The etch step (*O)2SiF2 + HCl(g) → (*O)SiClF2 + *OH (HCl breaking the Si-O back bond; once the site has reacted with 1 HF) on a-SiO2 (4.1 F/nm²) (reacting Si: initial d(Si-F) = 1.56, 1.57 Å, d(Si-O) = 1.60, 1.60 Å, 1.60 Å bond broken, 1.45 nm² supercell) was studied in r2SCAN+rVV10 (remark: this method missed its lab check on barriers; one patch of a glass that a learned potential made; one site of one small amorphous model; the surface is metastable, as it has a lower form), where its activation barrier (from the adsorbed state) equals 1.30 eV, its transition-state energy (relative to the separated reactants) equals 1.04 eV, its reverse barrier equals 0.90 eV and its overall barrier (largest rise from any state to a later one) equals 1.30 eV.
The reaction H* + H* → H2(g) (recombinative desorption) at two top atoms that face each other across a trough (Ge-H and Sn-H) on H-covered Ge(110) (1.36 nm² cell) was studied in HSE06-D3(BJ)//r2SCAN+rVV10 (remark: r2SCAN+rVV10 missed its lab check on barriers), where its activation barrier equals 1.39 eV, its reverse barrier (from the adsorbed products) equals 0.04 eV and its overall barrier (largest rise from any state to a later one, desorption included) equals 1.44 eV.
Within ωB97M-V//r2SCAN+rVV10, the ligand transfer F* + Hhfac → hfac* + HF, which hands hfac to a top Zr atom (originally bonded to 6 F) on β-ZrF4(-111) (1.80 nm² cell) (remark: r2SCAN+rVV10 missed its lab check on barriers; the barrier may be largely the molecule's release from another site) is found to have an activation barrier (from the adsorbed state) of 0.93 eV, a transition-state energy (relative to the separated reactants) of -0.12 eV, a reverse barrier (from the adsorbed products) of 0.18 eV and an overall barrier (largest rise from any state to a later one, desorption included) of 0.93 eV.
Within HSE06-D3(BJ)//r2SCAN+rVV10 with a ωB97M-V cluster correction, the etch step (*Ge)(*GeH)2GeH + I(g) → (*Ge)(*GeH)2Ge• + HI(g) (I• taking H) on H/Ge(110) at a coverage of one H on every top-layer Ge atom (1.36 nm² supercell) (remark: r2SCAN+rVV10 missed its lab check on barriers; a barrierless path may exist; a lower path may exist; no saddle was found; semilocal DFT tends to lower or remove radicals' barriers) is found to have an activation barrier (from the adsorbed state) of 0.30 eV.
The reaction O-H* + O-Ti(OiPr)3* → (O)2Ti(OiPr)2* + iPrOH (later ligand exchange; following O-H* + Ti(OiPr)4 → O-Ti(OiPr)3* + iPrOH; the grafted Ti is bonded to two O of the surface) on hydroxylated HfO2 (monoclinic) (-111), 2.3 terminal + 2.3 bridging OH/nm^2 (surface cell area 1.31 nm²) was studied in ωB97M-V//r2SCAN+rVV10 (remark: r2SCAN+rVV10 missed its lab check on barriers; a higher saddle may lie on the way; a lower path may exist), where its activation barrier equals 1.55 eV, its reverse barrier (from the adsorbed products) equals 0.02 eV and its overall barrier (largest rise from any state to a later one, desorption included) equals 3.03 eV.
The etch step (*Si)3SiCl + H(g) → (*Si)2SiHCl + *Si• (H• breaking the Si-Si back bond) on Si(111):Cl with one Cl per top Si (surface unit cell of 1.15 nm²) was studied in HSE06-D3(BJ)//r2SCAN+rVV10 with a ωB97M-V cluster correction (remark: r2SCAN+rVV10 missed its lab check on barriers; semilocal DFT tends to lower or remove radicals' barriers; the saddle may be that of another motion), where its activation barrier (from the adsorbed state) equals 0.31 eV, its transition-state energy (relative to the separated reactants) equals 0.33 eV, its reverse barrier equals 0.87 eV and its overall barrier (largest rise from any state to a later one) equals 0.33 eV.
Within ωB97M-V//r2SCAN+rVV10, the reaction NH3(g) → NH2* + H* (dissociative adsorption; NH2 goes to the In atom and H to the N atom) at two bonded surface atoms (bare In and bare N) on clean GaN(10-10) (1.32 nm² cell) (remark: r2SCAN+rVV10 missed its lab check on barriers) is found to have an activation barrier (from the adsorbed state) of 0.91 eV, a transition-state energy (relative to the separated reactants) of -0.79 eV and a reverse barrier of 1.39 eV.
The reaction H2O(g) → OH* + H* (dissociative adsorption) at two neighbouring top atoms (bare C and bare C) on otherwise H-covered (000-1) surface of 4H-SiC (surface cell area 0.98 nm²) was studied in RPBE//r2SCAN+rVV10 (remark: r2SCAN+rVV10 missed its lab check on barriers; a lower path may exist; a spin crossing wasn't calculated; its electronic state is in doubt), where its activation barrier (from the adsorbed state) equals 0.74 eV, its transition-state energy (relative to the separated reactants) equals 0.65 eV and its reverse barrier equals 3.00 eV.